| formula | space group | case | method | remark | result |
|---|---|---|---|---|---|
| AlSb | F4̄3m | tensile loading in the [100] direction, uniaxial stress state | GGA-PBEsol | - | true stress at 15% elongation 9.48 GPa; true stress at 17.5% elongation 11.0 GPa; true stress at 20% elongation 12.3 GPa; true stress at 22.5% elongation 13.3 GPa; true stress at 25% elongation 14.0 GPa; true stress at 27.5% elongation 14.3 GPa |
| amorphous oxide of In and Zn in the atomic ratio 1:5 | - | O atom (bonded to 1 In and 3 Zn at 1.92 to 2.28 Å), sample 3, generated by quenching, no defect introduced | r2SCAN meta-GGA | such values missed their lab check; a learned potential made the glass | NQCC C_Q for ¹⁷O -2.15 MHz; electric-field-gradient (EFG) asymmetry η 0.52 |
| MFM capacitor at 0 V (ferroelectric: tetragonal P4mm BaTiO₃ (001), both electrodes: Cr (001)) | - | 16 cation planes thick, ending in TiO2 below and BaO above, bcc Cr strained to fit the film, abrupt single-domain model, polarized away from the top interface, reached by spontaneous reversal from the opposite polarity, planes counted from the interface that the polarization points away from | r2SCAN+rVV10 | not checked against measurements | Bader charge averaged over the cations in cation plane 1 1.45 e; Bader charge averaged over the cations in cation plane 2 2.19 e; Bader charge averaged over the cations in cation plane 3 1.56 e; Bader charge averaged over the cations in cation plane 4 2.24 e; Bader charge averaged over the cations in cation plane 5 1.56 e; Bader charge averaged over the cations in cation plane 6 2.27 e |
| reaction FeBr₂(CO)₂(g) + e⁻ → FeBr(CO)₂(g) + Br⁻(g) | - | - | CCSD(T)//ωB97X-D3(BJ) | not checked against measurements; a ground state's spin is unsure | thermochemical threshold at 0 K -0.38 eV |
| reaction Al(EtCp)Cl2* → Al(EtCp)Cl* + Cl* on Al/Ru-terminated RuAl(110) | - | - | r2SCAN+rVV10//rev-vdW-DF2 | the same calculation in rev-vdW-DF2 missed its lab check; an adsorbate's ring lies on the surface, and has nearly left its metal; the slab's lower magnetic state isn't used | intrinsic activation energy of the surface step, from the adsorbed reactant 0.46 eV |
| diamond cubic Si | Fd-3m | Mn on Si's site, charge +1, 2 unpaired electrons, no free-carrier scattering | PBEsol (partly with r2SCAN force constants) + T-matrix and Boltzmann transport | the same calculation in r2SCAN missed its lab check on dopants that give free carriers; leaves out scattering by the defect's spin or reorientation; from a small supercell, whose images affect the defect strongly; sensitive to a small gap between the defect's levels | defect concentration for a 10% reduction in lattice thermal conductivity at 300 K 4.9e+18 cm^-3; defect concentration for a 50% reduction in lattice thermal conductivity at 300 K 1e+20 cm^-3 |
| V_Si near the interface of SiO₂ on strain-relaxed Si₀.₂₅Ge₀.₇₅(001) | - | in the Si₀.₂₅Ge₀.₇₅, 8.0 Å away from interface 1, site bonded to 3 germanium and 1 silicon atoms | HSE06 hybrid DFT | one site in one model | total spin magnetization in charge state -2 0.00 μB; shortest Ge···Ge separation across the vacancy, charge state -2 3.13 Å |
| Cl-terminated Ge(110) | - | reaction SiH3(g) + Cl* → SiH3Cl(g) (abstraction by a radical) at a surface Ge atom, A = 1.36 nm² per surface cell | HSE06-D3(BJ)//r2SCAN+rVV10 | r2SCAN+rVV10 missed its lab check on barriers; includes the strain of a crowded layer; no saddle was found | Ea,overall incl. desorption (largest energy increase from any state to a later one) 0.41 eV |
| reaction SiH3N(CH3)2* → N(CH3)2* + SiH3* on Si-terminated PtSi(011) (axes b < a < c) precovered with 3.8 CH2CHCH2 per nm² | - | in-plane cell area 1.58 nm² | optB88-vdW//rev-vdW-DF2 | the same calculation in rev-vdW-DF2 missed its lab check on clean surfaces' barriers; any barrier to entering the layer is left out | ETS − E(gas-phase reactant) -0.28 eV |
| isolated Sn adatom at the A step of stepped Ni(111) (square microfacet) | - | - | transition-state theory on RPBE | the same calculation in r2SCAN+rVV10 missed its lab check on barriers | per-path rate constant for hopping along the foot of the step at 25 °C 2.1e+08 s⁻¹; per-path rate constant for hopping along the foot of the step at 100 °C 1.3e+09 s⁻¹; per-path rate constant for hopping along the foot of the step at 250 °C 1.1e+10 s⁻¹; per-path rate constant for hopping along the foot of the step at 400 °C 3.5e+10 s⁻¹ |
| β-Si₃N₄ | - | substitutional silver impurity at the silicon site, charge -2, spin 1/2, about Cs symmetry, nucleus: N with 3 Si at 1.72 to 1.75 Å, 4.58 Å from the atom with the most spin | PBEsol on HSE06 geometries | - | ¹⁴N Fermi contact hyperfine constant 5.26 MHz; ¹⁴N anisotropic hyperfine constant b (A∥ = a + 2b) 1.79 MHz; ¹⁴N NQCC -2.04 MHz; net spin within the atom's Voronoi cell 0.034 electrons |
| the reaction Ru(C2H5)Cp(CO)2* → Ru(cyclo[CCHCHCHCH])(C2H5)(CO)2* + H* on Ru(10-15) precovered with 4.1 C2H5 per nm² | - | 1.69 nm² cell | harmonic transition-state theory on rev-vdW-DF2 | this method missed its lab check on clean surfaces' barriers; the barrier may be far too high, as the path may not begin at the reactant's lowest pose; any barrier to entering the layer is left out; may be too fast, as any rise to the separated fragments isn't counted | log10 of the reactive sticking coefficient at 300 °C, neglecting site blocking by the layer 0.0 |